Compound & Symmetry & System & Theory & Remark & Result \\
\hline
LuPdGe & Imm2 & r2SCAN structure, axes a < c < b & r2SCAN + Boltzmann transport with a constant mean free path & not checked against measurements & transverse orbital magnetoresistance Δρ/ρ (averaged over three axes, with field times mean free path at 100 T nm) 3.8 %; transverse orbital magnetoresistance Δρ/ρ (averaged over three axes, with field times mean free path at 1000 T nm) 100 %; longitudinal orbital magnetoresistance Δρ/ρ (averaged over three axes, with field times mean free path at 100 T nm) 1.5 %; longitudinal orbital magnetoresistance Δρ/ρ (averaged over three axes, with field times mean free path at 1000 T nm) 23 % \\
adsorbate-free Cu(111) & - & surface Cu atom (bonded to 9 Cu, and to B of the adsorbate; level with the adsorbate-free surface's top heavy atom; one of 2 alike) beside the adsorbed product of the step BH3 → BH2* + H*, 1.14 nm⁻² coverage & r2SCAN+rVV10 & the product may have lower forms & shortest bond length Cu-Cu 2.51 Å; longest bond length Cu-Cu 2.56 Å; bond length Cu-B (to the adsorbate) 2.12 Å \\
Ga dangling bond with N_3 back-bonding and an added H, near the Al2SiO5-on-GaN(0001) interface & - & interface 1 (Al2SiO5 on Ga-polar GaN(0001)), 0.8 Å into the GaN & DFT-HSE06 & one site in one model; a lower structure may be missing; a form with H as a separate proton is probably lower; not checked against measurements & binding energy (positive if bound) relative to interstitial H 5.1 Å into the GaN (Fermi level at the VBM of GaN) -2.71 eV \\
monoclinic HfO2 & - & Sn-C pair (SnHf–CO), 3-coordinate O site, mean O–Hf bond length 2.08 Å, spin-only moments 1 μB (charge +1) and 2 μB (charge 0) & DFT-r2SCAN & one charge is never the lowest (negative U); the spin is unsure & mass-weighted displacement ΔQ between the charge states (+1/0) 6.32 amu^½ Å; largest displacement of an atom between the charge states (+1/0) 0.85 Å \\
hydroxylated monoclinic ZrO2(-111), with 4.5 bridging OH per nm² & - & reaction O-H* + Ta(NMe2)5 → O-Ta(NMe2)4* + HNMe2 (first ligand exchange), 1.33 nm² cell & RPBE//r2SCAN+rVV10 & r2SCAN+rVV10 missed its lab check on barriers & activation barrier (from the adsorbed state) 0.56 eV; transition-state energy (relative to the separated reactants) 1.38 eV; reverse barrier (from the adsorbed products) 1.03 eV \\
hydroxylated SnO2(110) surface of rutile carrying 4.7 terminal plus 4.7 bridging OH per nm² & - & surface Sn atom (bonded to 5 O, and to O of the adsorbate; 1.9 Å below the adsorbate-free surface's top heavy atom) beside the adsorbed product of the step OH* + EtOH → OEt* + H2O, 0.78 nm⁻² coverage & r2SCAN ΔSCF on r2SCAN+rVV10 geometries & its lab check passed, but had no case like this; the product may have lower forms & core-level Sn 3d5/2 binding-energy shift (relative to the substrate's own line) 0.02 eV; initial-state part of the Sn 3d5/2 shift (relative to the substrate's own line) -0.10 eV; final-state (screening) part of the Sn 3d5/2 shift (relative to the substrate's own line) 0.12 eV \\
elementary step (CH3)2NNH2* → CH3N(CH2)NH2* + H* on C2H5-covered Ru(0001) with 4.9 preadsorbed C2H5 per nm² & - & simulation cell of 1.02 nm² in the surface plane & harmonic transition-state theory on r2SCAN+rVV10//rev-vdW-DF2 & the same calculation in rev-vdW-DF2 missed its lab check on clean surfaces' barriers; the layer has a lower arrangement that the search missed; the search may have missed a lower arrangement of the layer; may be too fast, as any rise to the separated fragments isn't counted & log10 of the forward rate constant in s⁻¹ (200 °C) 5.2; log10 of the forward rate constant in s⁻¹ (300 °C) 6.4; log10 of the forward rate constant in s⁻¹ (400 °C) 7.3 \\
Al(C2H5)3I on the θ-CuAl2(101) surface terminated by Al and Cu & - & - & r2SCAN+rVV10//rev-vdW-DF2 & the same calculation in rev-vdW-DF2 missed its lab check & formation energy (against Al(s), CH4(g), HI(g) and H2(g)) 2.16 eV \\
near-interface C_O plus H in an a-SiO2/a-InGaZnO4 stack & - & at a depth of 6.4 Å in amorphous InGaZnO4 from interface 2 & DFT-HSE06 & one site in one model; its depth differs with its charge & net spin moment (charge state +6) 1 μB; largest Hirshfeld spin of one atom, on O (charge state +6) 0.65 μB \\
solid Ir(C8H13O3)3 (C8H13O3 has SMILES CC([O-])=CC(=O)OC(C)(C)C) & - & molecular crystal, space group P21/c, 4 formula units per primitive cell, hypothetical packing copied from the Fe analogue & PBE0-D4//rev-vdW-DF2 & the same calculation in rev-vdW-DF2 missed its lab check on differences between like compounds & static sublimation energy (no vibrations) 134.8 kJ/mol; sublimation enthalpy at 298 K (estimated as the static energy minus 2RT) 129.8 kJ/mol; D4 dispersion part of the static sublimation energy 171.6 kJ/mol \\
H-terminated Ge(111) (one H per surface Ge atom) & - & ordered monolayer of the alkyne C8H6 (Ge-H* + R-C≡CH → Ge-CH=CHR*, R = phenyl), areal density 4.81 nm⁻², 2-molecule supercell & rev-vdW-DF2 & this kind of calculation missed its lab check; such tilts were far too large & mean tilt of the tails from the surface normal 11.5 degrees \\
reaction of HF with SiH2(GeH3)–GeH3 (model compound for SiGe) that cleaves the Si–Ge linkage in aqueous solution & - & 4 additional explicit water molecules, 1 M etchant, associative mechanism & PBE0-D3(BJ)/SMD//B3LYP-D4 & this method missed its lab check; a structure keeps a stray imaginary mode; ωB97M-V's barriers for Ge and SiGe are far above those from measured etch rates & Gibbs energy barrier at 25 °C (largest rise from the reactants or any minimum reached first) 101.0 kJ/mol; log10 of the Eyring rate per bond in s⁻¹ (25 °C, 1 mol/L of etchant) -4.9 \\
product adduct in the gas-phase ligand-exchange reaction of WO(CH3)Cl3 with Al(CH3)3 to give WO(CH3)2Cl2 and Al(CH3)2Cl & - & singlet state & r2SCAN-D4//ωB97X-D3(BJ) & not checked against measurements & enthalpy at 298 K relative to the separated reactants -135.9 kJ/mol \\
the aqueous cleavage of the Si-N bond of Si(OSi(OH)3)(OH)2-NHSiH3 (a cluster model of nitride with silica on it) by HF2⁻ with NH4⁺ & - & 3 further explicit waters, etchant at 1 mol/L, its parts already together, associative path & ωB97M-V/SMD//B3LYP-D4 & this method missed its lab check; the change with temperature is unreliable; ωB97M-V's Si-N barriers are far below those from measured etch rates & Gibbs energy barrier at 80 °C (largest rise from the reactants or any minimum reached first) 56.3 kJ/mol; log10 of the Eyring rate per bond in s⁻¹ (80 °C, 1 mol/L of preassociated etchant) 4.5 \\
rhombohedral LaAlO3 & R-3c, No. 167 & interstitial Pd atom (Pd_i) & DFT-r2SCAN & the spin is unsure; a lower state may be missing & unpaired electrons (charge +2) 0.0; unpaired electrons (charge +1) 1; unpaired electrons (charge 0) 0.0; local moment on the Pd atom (charge +1, in its PAW sphere) 0.59 μB \\
Ge–Ge oxidation by H2O2(aq) in the GeH2(GeH3)-GeH3 cluster model of Ge & - & one-step oxidation, [etchant] = 1 M, 2 extra explicit H2O & ωB97M-V/SMD//B3LYP-D4 & this method missed its lab check & electronic energy of the reactant complex relative to the separated reactants -24.7 kJ/mol; electronic energy of the transition state relative to the separated reactants (2 Ge-O bonds form, Ge-Ge breaks and O-O breaks) 124.8 kJ/mol; electronic energy of the product complex relative to the separated reactants -381.8 kJ/mol \\